Simulation summary

compound & space group & functional & mean distance between the zinc site and the 2 closest atoms [Å] \\
\hline
CaZn2P & Cm & PBEsol & 2.345 \\
monoclinic Sr$_2$ZnO$_2$Br$_2$ & C2/m, monoclinic & r2SCAN & 1.791 \\